Computed values

Crystal; System; Method; Remark; Electronic energy of the fourth intermediate relative to the separated reactants (with the bond broken and nothing in its place) [kJ/mol]; Electronic energy of the fifth transition state relative to the separated reactants (Ge-O forms, O-O breaks and 3 H transfers) [kJ/mol]; Relative electronic energy of the product complex (separated reactants set to zero) [kJ mol⁻¹]
oxidation of the Ge–Si bond in SiGe (modeled as a Ge(SiH3)2(OH)-SiH3 cluster) by H2O2 together with F⁻ in aqueous solution; 3 further explicit waters, etchant at 1 mol/L, its parts already together, multistep oxidation; ωB97M-V/SMD//B3LYP-D4; this method missed its lab check; -29.3; 19.0; -487.5